Computed values

| Crystal | Case | Method | Remark | BE(Ge 3d5/2) relative to E_vac of the surface prior to adsorption (single-line experimental calibration) [eV] | Ge 3d5/2 binding energy shift relative to the substrate peak [eV] |
|---|---|---|---|---|---|
| Ge(100)-(2×1) with the dangling bond of every dimer atom saturated by one H | surface Ge atom (bonded to H and 2 Ge, and to C of the adsorbate; 0.1 Å above the adsorbate-free surface's top heavy atom) beside reacted GaMe3 (split into C2H6Ga (on Ge) and CH3 (on Ge)), at a coverage of 0.78/nm² | HSE06 ΔSCF on r2SCAN+rVV10 geometries | its lab check passed, but had no case like this; a 3p hole stands in for the 3d one; other products may be lower | 34.12 | 0.42 |